Calculated properties

compound, case, functional, remark, activation barrier relative to the adsorbed state [eV], transition-state energy relative to the separated reactants [eV], "transition-state energy relative to the final state, E_TS − E_FS [eV]"
hydroxylated α-cristobalite SiO2(101) surface with a single-silanol density of 4.9 OH/nm², "etch step (*O)2SiF2 + CF2(g) → (*O)SiF2-CF2-*O (CF2 inserting into the Si-O back bond; once the site has reacted with 1 HF), 1.63 nm² cell", r2SCAN+rVV10, this method missed its lab check on barriers, 0.58, 0.16, 1.20